Computed values

InGaZnO$_4$ in a low-density amorphous state at 5.53 g/cm³, O atom (bonded to 5 Zn; 2.52 Å from the defect) at interstitial H (charge -1; as H on metal; nearest metals Zn at 1.7 Å, Zn at 1.9 Å, Zn at 2.1 Å, Ga at 2.7 Å and Zn at 2.7 Å) by DFT (r2SCAN) (remark: such values missed their lab check; a learned potential made the glass; usually not the lowest form at this charge) -> quadrupole coupling C_Q of ¹⁷O 3.21 MHz, field-gradient asymmetry η 0.18